Computed values

| Crystal | Symmetry | System | Method | Remark | Result | observed |
|---|---|---|---|---|---|---|
| Hf2Ti5N7 | P-1 | Sn substituting for Ti (site 3 of 3), 1 in 10 | GGA-PBEsol | - | density of states within about 0.4 eV of the Fermi level 0.379 states/eV per atom | - |
| Ti2CN | R-3m | Pb substituting for Ti, 1 in 14 | DFT-LDA | - | density of states within about 0.4 eV of the Fermi level 0.351 states/eV per atom | - |
| TaVTe8 | P422 | - | GGA-PBE | - | density of states within about 0.4 eV of the Fermi level 0.357 states/eV per atom; spin polarisation near the Fermi level 5.01 %; largest spin moment on one atom 0.620 μB | - |
| ordered Ta0.5Nb0.5C | P4/mmm | B at the C position (next to 4 Nb and 2 Ta), 1 in 16 | GGA-PBEsol | - | density of states within about 0.4 eV of the Fermi level 0.343 states/eV per atom | - |
| Nb2W4Mo | Fmm2 | - | GGA-PBE | - | density of states within about 0.4 eV of the Fermi level 0.483 states/eV per atom | - |
| Ge3C2 | Cm | - | GGA-PBEsol | - | density of states within about 0.4 eV of the Fermi level 0.194 states/eV per atom | - |
| Ru6Ga5Al | Pmmm | neutral Ru vacancy (next to 8 Ga), 24-atom cell | BLYP | - | density of states within about 0.4 eV of the Fermi level 0.742 states/eV per atom | - |
| Pd4Se3O | I-42m | - | DFT-LDA | doubtful | density of states within about 0.4 eV of the Fermi level 0.571 states/eV per atom | - |
| ordered Zr0.5Ti0.5HfCN | P4/mmm | neutral missing Hf atom, 32-atom cell | r2SCAN+SOC | - | density of states within about 0.4 eV of the Fermi level 0.238 states/eV per atom | - |
| Pt | Fm-3m | Pd substituting for Pt, 1 in 27 | DFT-LDA | - | density of states within about 0.4 eV of the Fermi level 1.548 states/eV per atom | - |
| Hf4TaS6Te4 | P-3m1 | - | r2SCAN+D3(BJ) | - | density of states within about 0.4 eV of the Fermi level 0.302 states/eV per atom | - |
| ordered Ge0.8Sn0.1Si0.1 | Cm | - | GGA-PBE | - | density of states within about 0.4 eV of the Fermi level 0.055 states/eV per atom; energy of mixing from Ge4Si and Ge4Sn in the Imm2 structure 5.567 meV/atom | - |
| NbSb2 | C2/m | W substituting for Nb, 25% W | GGA-PBE | doubtful | density of states within about 0.4 eV of the Fermi level 0.347 states/eV per atom | - |
| ordered RuGe0.2Si0.8 | R-3m | - | GGA-PBEsol | - | density of states within about 0.4 eV of the Fermi level 0.172 states/eV per atom | - |
| HfVSi | P4/nmm | Al at the Si position, 1 in 8 | r²SCAN | - | density of states within about 0.4 eV of the Fermi level 0.490 states/eV per atom | - |
| Ta4Co6RhCu | Cm | Fe at the Co position (site 1 of 4), 16.7% Fe | GGA-PBEsol | - | density of states within about 0.4 eV of the Fermi level 1.239 states/eV per atom; spin polarisation near the Fermi level -8.34 %; net spin moment of the cell 3.597 μB; largest spin moment on one atom 1.499 μB | - |
| Pt3S2Se4 | P3m1 | - | optB88-vdW | - | density of states within about 0.4 eV of the Fermi level 0.207 states/eV per atom | - |
| FePtNi6 | Fm-3m | - | GGA-PBEsol | - | density of states within about 0.4 eV of the Fermi level 1.150 states/eV per atom; spin polarisation near the Fermi level -57.00 %; largest spin moment on one atom 2.975 μB | - |
| α-Fe | - | - | WC | - | density of states within about 0.4 eV of the Fermi level 0.943 states/eV per atom; spin polarisation near the Fermi level 34.82 %; largest spin moment on one atom 2.088 μB | ordered moment 2.18 μB (for Fe, spin moment, 3d plus 4s, neutron diffraction) |
| Fe2AlB2 | Cmmm | - | GGA-PBEsol | doubtful: the average over energy may be far from the value at the Fermi level itself, and can even change the other way | density of states within about 0.4 eV of the Fermi level 0.464 states/eV per atom | - |
| WMoN2 | P63/mmc | C substituting for N, 1 in 16 | DFT-LDA | - | density of states within about 0.4 eV of the Fermi level 0.371 states/eV per atom | - |
| Au2CuSn3 | P-3m1 | - | GGA-PBEsol | - | density of states within about 0.4 eV of the Fermi level 0.344 states/eV per atom | - |
| TaMoS3Se | P3m1 | As at the S position (site 3 of 3), 8.33% As | rev-vdW-DF2 | doubtful: the average over energy may be far from the value at the Fermi level itself, and can even change the other way | density of states within about 0.4 eV of the Fermi level 0.387 states/eV per atom | - |
| TaMoSe4 | P-6m2 | Te at the Se position (next to 3 Ta), 1 in 16 | vdW-DF2 | doubtful | density of states within about 0.4 eV of the Fermi level 0.334 states/eV per atom | - |
| tetragonal perovskite CsAgF3 | - | O at the F position (5-fold site), 8.33% O | optB86b-vdW | - | density of states within about 0.4 eV of the Fermi level 0.388 states/eV per atom | - |
| gamma-TiAl | P4/mmm | - | GGA-PBE | - | density of states within about 0.4 eV of the Fermi level 0.869 states/eV per atom | - |
| TaW2MoS8 | P-6m2 | As at the S position (site 4 of 4), 1 in 24 | GFN1-xTB (tight binding) | - | density of states within about 0.4 eV of the Fermi level 0.277 states/eV per atom | - |
| HfSiTe | - | sheet, under +0.5% of biaxial strain in its plane | GGA-PBEsol | doubtful | density of states within about 0.4 eV of the Fermi level 0.273 states/eV per atom | - |
| WMo3N4 | P-6m2 | - | DFT-LDA | - | density of states within about 0.4 eV of the Fermi level 0.403 states/eV per atom | - |
| Pt5NiGe3Si | Amm2 | Sn at the Ge position (7-fold site), 1 in 9 | GGA-PBEsol | - | density of states within about 0.4 eV of the Fermi level 0.392 states/eV per atom | - |
| TiTaNbO6 | C2/m | neutral antisite Nb on the Ta sublattice (site 1 of 2), 36-atom cell | GGA-PBEsol | - | density of states within about 0.4 eV of the Fermi level 0.345 states/eV per atom | - |
| TaW2SnSe3S5 | P3m1 | neutral missing Se atom (next to 3 W), 48-atom cell | DFT-LDA | - | density of states within about 0.4 eV of the Fermi level 0.338 states/eV per atom | - |